[PBEsol] Si: silicon with 2 O and 2 P added, and 2 Si removed, in charge state +1, structure f0fec3: energy from the start = 0.99 eV
[HSE06, with the vacuum from r²SCAN+rVV10] HgAl2Te4 [I-42m], (001) surface: ionisation energy by HSE06 = 5.17 eV, electron affinity by HSE06 at the most stable face = 3.37 eV
[HSE06] orthorhombic GeO [Pnma]: computed least direct gap = 2.42 eV
[r2SCAN] cubic BaSrPtBi [F-43m]: volume = 31.9 Å³/atom
[r2SCAN] monoclinic Pb2MoO5 [C2/m]: density = 7.01 g/cm³, energy above competing phases = -4 meV/atom, cohesive energy = 4.98 eV/atom; vs experimental value: density 7.1 g/cm³ (single crystal)
[r²SCAN+rVV10] tetragonal La2RuTl [P4/mmm], (102) slab: work function = 2.95 eV
[r²SCAN+rVV10] tetragonal SrCu2O2 [I4_1/amd], spin-unpolarized: density = 5.71 g/cm³, cohesive energy = 4.73 eV/atom; vs experimental value: SrCu2O2 (I41/amd): density 5.54 g/cm³ (single crystal, X-ray density, X-ray diffraction)
[r2SCAN] tetragonal BaBr2·2H2O [P4/nmm]: volume = 16.1 Å³/atom
[r²SCAN+rVV10] tetragonal KIr2P2 [I4/mmm]: energy of formation = -0.71 eV/atom
[r2SCAN] cubic CsPaO3 [Pm-3m], (100) slab: surface energy = 0.77 J/m2
[r2SCAN] trigonal InHf3S6 [P-31m]: density = 5.27 g/cm³, cohesive energy = 5.51 eV/atom, states at Fermi level = 0.306 per eV per atom
[HSE06] trigonal Na3LuI6 [P-31c]: computed least direct gap = 4.78 eV